Computed values

B1 C1 Sc1 in P6$_3$/mmc, no. 194 / DFT-r2SCAN / elongation of the Wulff polyhedron 1.09 / ECS flatness 1 / average surface energy of the equilibrium crystal shape 2.01 J/m2 / 5 nm particle formation energy -0.517 eV per atom / sphericity of the equilibrium crystal shape 0.95
Cu3FeSe4 in P-43m / DFT-r2SCAN / largest local moment 3.09 μ_B / saturation magnetization 0.21 T / absolute DOS spin polarization at E$_F$ 94 % / lowest energy among non-FM spin configurations, referenced to FM 35 meV per magnetic atom